Compound; Functional; Remark; Result
amorphous In34Sn34Zn32 oxide; r²SCAN+rVV10; "a learned potential made the glass; this method failed its lab check; its conductivities tend to be low"; "Allen-Feldman thermal conductivity (100 K) 0.444 W/(m K); Allen-Feldman thermal conductivity (150 K) 0.583 W/(m K); Allen-Feldman thermal conductivity (200 K) 0.679 W/(m K); Allen-Feldman thermal conductivity (250 K) 0.745 W/(m K); Allen-Feldman thermal conductivity (400 K) 0.847 W/(m K); Allen-Feldman thermal conductivity (500 K) 0.877 W/(m K)"
InGaZnOx glass (In:Ga:Zn = 78:16:6); r²SCAN+rVV10; a learned potential made the glass; "density 6.553 g/cm³; Young's modulus 107.620 GPa; mean coordination of the cations 5.364; mean bond length 2.111 Å; formation energy -1.805 eV/atom"